First-principles data

* nickel interstitial in amorphous Hf2Si2O5N2, charge 0, mean over cells: r2SCAN+rVV10 on r2SCAN geometries (remark: not checked against measurements; a learned potential made the glass) overall barrier to travel 10 Å from the most stable position 2.04 eV
* quartz (silicon dioxide) [P3221], Al_Si–Sn_Si pair, net spin 2 μB at charge +1 and 1 μB at charge 0, in a metastable form at charge 0: HSE06 hybrid DFT (remark: from an extrapolated curve; such values missed their lab check) structural relaxation energy of the q = +1 state from the atomic positions of the q = 0 state 0.96 eV, HR factor, q = +1, starting at the q = 0 geometry 37
* dimolybdenum carbide [Pbcn], vacancy-mediated Ta diffusion, on Mo's site, paired with a vacancy of Mo, axes a < c < b: PBEsol on r2SCAN geometries (remark: not checked against measurements; activation energies built on it missed their lab check) migration energy along [100] 2.76 eV, E_m (3D), upper bound 2.88 eV, highest transition-state energy among the impurity hops, referenced to the ground-state impurity–vacancy complex 2.48 eV
* amorphous InGaZnO4 with a surface OH density of 6.9 nm⁻², N atom (in C8H19N2Ta; bonded to C and Ta) of the adsorbed product of the step O-H* + O-Ta(NtBu)(NEt2)2* → (O)2Ta(NtBu)(NEt2)* + HNEt2 (earlier: Ta(NtBu)(NEt2)3 binds at O-H and loses NEt2 as HNEt2), coverage 0.86 per nm²: PBEsol ΔSCF on r2SCAN+rVV10 geometries (remark: its lab check passed, but had no case like this; one small patch, and a learned potential made the glass; the surface is metastable, as it has a lower form; the product may have lower forms) N 1s core ionization energy (relative to the vacuum level of the surface with no adsorbate, calibrated using one experimental peak) 400.98 eV
* an isolated pair of neutral Re and Os atoms, lowest electronic state found, head-on collision, by centre-of-mass energy: scalar-relativistic MP2 (remark: not checked against measurements; lacks spin-orbit coupling, which matters here) minimum approach distance at an energy of 100 eV 1.204 Å
* tetragonal STO, Au_Ti, charge +1, atom: Au with 6 O at 1.98 Å, part of the defect: r2SCAN meta-GGA Au Bader charge q (ground state) 1.65 e
* CH3CHO on Al/Ru-terminated RuAl(110): detailed balance with unit sticking on optB88-vdW//rev-vdW-DF2 (remark: the same calculation in rev-vdW-DF2 missed its lab check on binding energies) log10(k_des/s⁻¹) at 200 °C 2.2, log10(k_des/s⁻¹) at 300 °C 4.9, log10(k_des/s⁻¹) at 400 °C 6.8
* bare θ-TaN(0001), ending in Ta, surface Ta atom (bonded to 3 N, and to Mo and Cl of the adsorbate; level with the adsorbate-free surface's top heavy atom) beside reacted MoO2Cl2 (split into ClMo (on Ta), 2 × O (on Ta) and Cl (on Ta)), coverage 1.12 per nm²: RPBE ΔSCF on r2SCAN+rVV10 geometries (remark: its lab check passed, but had no case like this; the surface is metastable, as it has a lower form; other products may be lower) Ta 4f7/2 BE shift from the substrate signal -0.92 eV